Calculated properties

rhombohedral MgNaH3 (space group R-3c) was studied in r²SCAN+rVV10, where its computed band gap equals 4.25 eV.

Within DFT-HSE06, ZnGe4S5 (space group P3m1) is found to have a computed band gap of 1.09 eV.

Within DFT-r2SCAN, La2NSeF (space group Cmme) is found to have a computed band gap of 2.50 eV.

Within r²SCAN+U+rVV10, rhombohedral CrLaO3 is found to have a computed band gap of 2.97 eV. In the lab, CrLaO3 (orthorhombic, Pnma) shows an optical gap of 3.4 eV (optical measurement).

Within G0W0 with spin-orbit coupling, orthorhombic CaTlCl3 (space group Pnma) is found to have a computed band gap of 6.56 eV.

Within DFT-HSE06, tetragonal InNa4Br5 (space group I4/mmm) is found to have a computed band gap of 1.72 eV.

Within DFT-PBEsol, tetragonal ZnZr2Hf (space group P4/mmm) is found to have a computed band gap of 0.00 eV.

stannite SnCdCu2S4 (space group I-42m) was studied in DFT-HSE06, where its computed band gap equals 1.07 eV. When SnCdCu2S4 (I-42m) is measured, the band gap is 1.39 eV (tetragonal).

rhombohedral KIO3 was studied in DFT-HSE06, where its computed band gap equals 3.95 eV. When KIO3 (P1) is measured, the optical gap is 4.02 eV (single crystal, 298 K, optical absorption edge).

Within DFT-HSE06, orthorhombic CdCu2GeO4 (space group C222) is found to have a computed band gap of 1.71 eV.

hexagonal HoKS2 (space group P63/mmc) was studied in DFT-HSE06 (remark: 4f levels left out), where its computed band gap equals 3.20 eV.

Within DFT-HSE06, orthorhombic Bi2InLiCs2 (space group Ibam) is found to have a computed band gap of 0.78 eV.